Computed values

SCAN+rVV10 gives PN2F5 in P1 a calculated energy band gap of 8.06 eV.
LDA predicts that CrCo3 in Pmmn has a calculated energy band gap of 0.00 eV.
LDA gives AgMnF3 in Pm-3m (same cell size and shape as AgZnF3) a calculated energy band gap of 0.00 eV.
PBEsol gives MoRuIrO6 in P3m1 ((0001) plane strained biaxially by -1.2%) a calculated energy band gap of 0.00 eV.
PBEsol predicts that AuIn4 in I41/a has a calculated energy band gap of 0.00 eV.
WC predicts that KGaPbS4 in I-4 has a calculated energy band gap of 1.70 eV.
PBEsol predicts that Ti5TaSb2 in P-4m2 ([001] axis strained uniaxially by -1%) has a calculated energy band gap of 0.00 eV.
WC gives ScTiHf2Pd12 in I4/mmm (under uniaxial strain of -1.5% in the [100] direction, other dimensions fixed) a calculated energy band gap of 0.00 eV.